First-principles data

Calculations on antiperovskite Cr₃GaN with anisotropic Eliashberg theory in PBEsol yield a superconducting transition temperature from anisotropic Eliashberg theory of 4.1 K.